the reaction BN(CH3)2* → N(CH3)2* + B* on Mo(321) was studied in r²SCAN+rVV10//rev-vdW-DF2 (remark: the same calculation in rev-vdW-DF2 missed its lab check), where its activation barrier from the adsorbed reactant equals 1.22 eV.

the reaction cyclo[CH(SiCl3)CHCHCHCH]* → cyclo[CH(SiCl2)CHCHCHCH]* + Cl* on Si-terminated NiSi2(111) was studied in optB88-vdW//rev-vdW-DF2 (remark: the same calculation in rev-vdW-DF2 missed its lab check), where its activation barrier from the adsorbed reactant equals 1.36 eV and its energy of the transition state relative to the gas-phase reactant equals -0.21 eV.

CCO* → CO* + C* on Ir(211) was studied in rev-vdW-DF2 (remark: this method missed its lab check), where its activation barrier from the adsorbed reactant equals 0.35 eV.

the reaction Rh(EtCp)(cod)* → Rh(EtCp)* + cod* on Rh(111) (cod: 1,5-cyclooctadiene) was studied in rev-vdW-DF2 (remark: this method missed its lab check; DFT didn't follow the whole path), where its activation barrier from the adsorbed reactant equals 1.54 eV and its energy of the transition state relative to the gas-phase reactant equals -0.02 eV.

Within optB88-vdW//rev-vdW-DF2, Nb(CH3)2* → Nb(CH3)* + CH3* on Si-terminated NbSi2(10-12) (remark: the same calculation in rev-vdW-DF2 missed its lab check; a bond is so stretched that an adsorbate may be little more than its pieces) is found to have an activation barrier from the adsorbed reactant of 0.06 eV.

Within optB88-vdW//rev-vdW-DF2, the reaction NH3* → NH2* + H* on Al-terminated θ-CuAl2(001) (remark: the same calculation in rev-vdW-DF2 missed its lab check) is found to have an activation barrier from the adsorbed reactant of 0.86 eV and an energy of the transition state relative to the gas-phase reactant of -0.05 eV.

Within optB88-vdW//rev-vdW-DF2, scission of chemisorbed NH3 into adsorbed NH2 and adsorbed H on CsCl-type RuSi(110) with Ru/Si termination (remark: the same calculation in rev-vdW-DF2 missed its lab check) is found to have an activation barrier from the adsorbed reactant of 1.37 eV and an energy of the transition state relative to the gas-phase reactant of 0.41 eV.

Within optB88-vdW//rev-vdW-DF2, the surface reaction Al(C2H5)F_ads → Al(C2H5)_ads + F_ads on NiAl(110), Al/Ni termination (remark: the same calculation in rev-vdW-DF2 missed its lab check; the top lies below the separated reactants or products) is found to have an activation barrier from the adsorbed reactant of 0.70 eV.

the reaction Mo(N(CH3)2)(NH)* → Mo(HN(CH3)2)N* on Mo/N-terminated β-Mo2N(001) was studied in optB88-vdW//rev-vdW-DF2 (remark: the same calculation in rev-vdW-DF2 missed its lab check), where its activation barrier from the adsorbed reactant equals 2.27 eV.

the reaction Ru(Me-amd)* → Ru(CH3NC(CH2)NCH3)* + H* on Ru(10-11) (Me-amd: N,N'-dimethylacetamidinate) was studied in optB88-vdW//rev-vdW-DF2 (remark: the same calculation in rev-vdW-DF2 missed its lab check), where its activation barrier from the adsorbed reactant equals 0.43 eV.

Within r²SCAN+rVV10//rev-vdW-DF2, the surface reaction CH3CH2C_ads → CH3CHC_ads + H_ads on TiN(100), N/Ti termination (remark: the same calculation in rev-vdW-DF2 missed its lab check) is found to have an activation barrier from the adsorbed reactant of 0.98 eV.

the surface reaction CH3O_ads → CH3_ads + O_ads on NiSi(111), Ni/Si termination was studied in r²SCAN+rVV10//rev-vdW-DF2 (remark: the same calculation in rev-vdW-DF2 missed its lab check), where its activation barrier from the adsorbed reactant equals 1.56 eV.